First-principles data

Calculations on C6H11Cl13N2Zn6 [C2, monoclinic] with r²SCAN + SOC yield a valence spin splitting of 0.00 meV and a conduction spin splitting of 0.00 meV.

Calculations on Rb4V6O24Te3 [R-3c, rhombohedral] with r²SCAN + SOC yield a valence spin splitting of 0.00 meV, a valence spin splitting coefficient α of 0.00 eV Å, a conduction spin splitting of 0.00 meV and a conduction spin splitting coefficient α of 0.00 eV Å.

With r²SCAN + SOC, we obtain for Zr2At3Cl3 [Amm2, orthorhombic] a valence spin splitting of 8 meV, a conduction spin splitting of 5 meV and a conduction spin splitting coefficient α of 0.09 eV Å.

With r²SCAN + SOC, we obtain for BiKIF3 [C2/m, monoclinic] a valence spin splitting of 0.00 meV, a valence spin splitting coefficient α of 0.00 eV Å, a conduction spin splitting of 0.00 meV and a conduction spin splitting coefficient α of 0.00 eV Å.